Q: What does HSE03 give for Al3 Ga2 In1 Sb6 in No. 1 (remark: doubtful: it includes the strain energy of another functional's geometry)?
A: The enthalpy of mixing ΔH_mix from the Cc end members In2GaSb3 and Al2GaSb3 is 2.934 meV per atom.